DFT results

r2SCAN shifted to the HSE06 gap run on CdCN2 (R-3m, No. 166) finished: onset of direct absorption at 1 per μm = 4.77 eV, calculated onset above band gap = 1.14 eV, onset of direct absorption at 10 per μm = 5.32 eV, direct absorption at 589 nm = 0.00 per μm, efficiency of an ideal solar cell 0.5 μm thick by direct absorption = 0.0 %